First-principles data

According to r²SCAN, Ca4YN3 in R-3m has a theoretical density of 2.83 g/cc, a formation energy with respect to competing phases of 9 meV/atom, an E_coh of 4.51 eV/atom and a DOS(E_F) of 0.19 per eV per atom.
At the r²SCAN level, PtTiO₄ in Cmmm, #65 shows a theoretical density of 7.96 g/cc, a formation energy with respect to competing phases of 14 meV/atom and an E_coh of 5.58 eV/atom.
At the r²SCAN level, MgHf3N4 in Pm-3m shows a theoretical density of 11.33 g/cc, a formation energy with respect to competing phases of -18 meV/atom, an E_coh of 6.82 eV/atom and a DOS(E_F) of 0.14 per eV per atom.
According to r²SCAN, ordered Cd₀.₂₅Zn₀.₇₅Sb₂O₄ in P222, #16 has a theoretical density of 5.66 g/cc, a formation energy with respect to competing phases of 35 meV/atom and an E_coh of 3.97 eV/atom.
According to optB86b-vdW, CsMgGaTe3 in Cmcm has a theoretical density of 4.87 g/cc.
According to r²SCAN+rVV10, HfSnGeS₄ in Pnma, #62 has a theoretical density of 5.09 g/cc, a formation energy with respect to competing phases of 44 meV/atom and an E_coh of 4.76 eV/atom.
At the r²SCAN level, Ag3Ge2Si3P6 in I-43m shows a theoretical density of 4.61 g/cc, a formation energy with respect to competing phases of -36 meV/atom and an E_coh of 3.77 eV/atom.
At the r²SCAN+U level, La₂W₃O₁₂ (lanthanum(III) tungstate) in C2/c, #15 shows a theoretical density of 6.55 g/cc and a formation energy with respect to competing phases of 1 meV/atom. Measurements on it find a density of 6570 kg/m³.
According to r²SCAN+D4, GaGeSe in R-3m has a theoretical density of 5.10 g/cc and a formation energy with respect to competing phases of 8 meV/atom.
According to r²SCAN, FeCoNiSi₂P₄ in P1̄, #2 has a theoretical density of 5.03 g/cc, an E_coh of 4.44 eV/atom and a DOS(E_F) of 0.136 per eV per atom.
According to r²SCAN+rVV10, CuAuAl₂Te₄ in I4̄2m, #121 has a theoretical density of 6.06 g/cc, a formation energy with respect to competing phases of 37 meV/atom and an E_coh of 3.52 eV/atom.
At the optB86b-vdW level, K₂Pt₃SnS₆ in R3̄m, #166 shows a theoretical density of 5.76 g/cc and a formation energy with respect to competing phases of -10 meV/atom.
According to r²SCAN, NbNi2Zn in P63/mmc has a theoretical density of 8.62 g/cc, a formation energy with respect to competing phases of 35 meV/atom, an E_coh of 4.53 eV/atom and a DOS(E_F) of 0.74 per eV per atom.
According to r²SCAN, NaSiB₃ in R3̄m, #166 has a theoretical density of 2.35 g/cc, a formation energy with respect to competing phases of -63 meV/atom and an E_coh of 5.02 eV/atom.
According to r²SCAN, LuNiC₂ in Amm2, #38 has a theoretical density of 9.37 g/cc, a formation energy with respect to competing phases of -43 meV/atom, an E_coh of 6.47 eV/atom and a DOS(E_F) of 0.22 per eV per atom.
At the r²SCAN level, ScGaAlN3 in Cc shows a theoretical density of 4.27 g/cc, a formation energy with respect to competing phases of 127 meV/atom and an E_coh of 5.50 eV/atom.
According to r²SCAN, MgHf₂Os in Fm3̄m, #225 has a theoretical density of 12.85 g/cc, a formation energy with respect to competing phases of 106 meV/atom, an E_coh of 5.92 eV/atom and a DOS(E_F) of 0.42 per eV per atom.
According to r²SCAN, Hf2TiPt3Zn3 in P63/mmc has a theoretical density of 13.66 g/cc, a formation energy with respect to competing phases of 72 meV/atom, an E_coh of 5.11 eV/atom and a DOS(E_F) of 0.35 per eV per atom.
At the DFT-LDA level, ScZr2Rh2PtIn3 in Amm2 shows a theoretical density of 9.88 g/cc, a formation energy with respect to competing phases of 43 meV/atom and a DOS(E_F) of 0.69 per eV per atom.
According to r²SCAN, Sc₃Pt₈In₁₉ in P6₃/mmc, #194 (no spin) has a theoretical density of 9.86 g/cc, an E_coh of 4.01 eV/atom and a DOS(E_F) of 0.34 per eV per atom.
According to r²SCAN, Mg2BN2Br in P-6m2 has a theoretical density of 3.23 g/cc, a formation energy with respect to competing phases of 35 meV/atom and an E_coh of 4.66 eV/atom. Measurements on Mg2BN2Br (monoclinic) find a density of 3.004 g/cm³ (powder, X-ray density).
According to r²SCAN, Sr₂Bi₂ZnTi₃O₁₂ in Cm, #8 has a theoretical density of 6.16 g/cc and an E_coh of 5.57 eV/atom.
At the r²SCAN+rVV10 level, YScBr4Cl2 in C2/m shows a theoretical density of 3.59 g/cc and an E_coh of 4.33 eV/atom.
At the r²SCAN level, Ba3InN3 in P63/m shows a theoretical density of 5.59 g/cc, a formation energy with respect to competing phases of 149 meV/atom and an E_coh of 3.77 eV/atom.